First-principles data

PET-MAD-S 1.6 (machine-learned potential) run on Al₂Cu₂S₂SeTe [No. 6] finished: arithmetic mean of the Voigt and Reuss shear moduli = 27.71 GPa, Young's modulus (Voigt–Reuss–Hill average) = 72.81 GPa, highest zone-center phonon frequency of the computed cell = 436.9 cm⁻¹, ΔH_mix relative to CuAlSTe (Ama2) and CuAlSSe (Ama2) = 4.183 meV per atom, isotropic Poisson ratio (VRH) = 0.314, vL (polycrystal) = 4.809 km/s
SevenNet-l3i5 (machine-learned potential) run on Ga2Al6P6BiSb [Cm] finished: arithmetic mean of the Voigt and Reuss shear moduli = 30.04 GPa, Young's modulus (Voigt–Reuss–Hill average) = 77.77 GPa, highest zone-center phonon frequency of the computed cell = 391.3 cm⁻¹, ΔH_mix relative to GaAl₃P₃Sb (P3m1) and GaAl₃P₃Bi (P3m1) = 3.536 meV per atom, isotropic Poisson ratio (VRH) = 0.295, vL (polycrystal) = 5.299 km/s